Simulation summary

Within HSE06, Ga2HfSe2S2 (space group P-3m1, No. 164) is found to have a theoretical minimum direct energy gap of 1.93 eV and a theoretical band-gap energy (incl. SOC) of 1.20 eV.
A missing sodium atom (V_Na) in Na5In2Ga3O10 (space group C2/m, No. 12) was studied in r2SCAN+rVV10, against HSE06's band edges, where its acceptor energy level E_A measured from the top of the valence band equals 1.10 eV and its min(E_T − E_V, E_C − E_T) for the deepest defect level equals 1.10 eV.
ZnMoN2 (space group P6_3/mmc, No. 194) was studied in HSE06, where its theoretical band gap equals 1.26 eV.
Nb2CSe2 (space group R-3m, No. 166) was studied in r2SCAN, where its V/N equals 17.8 Å^3/atom.